Ba₃In₂O₅Se (P4/mmm) | HSE | calculated band gap: 1.57 eV
CaScSb₂ (I4/mmm), under biaxial strain of +3.6% in the (001) plane, other dimensions fixed | rMS-RPBEl | calculated band gap: 0.00 eV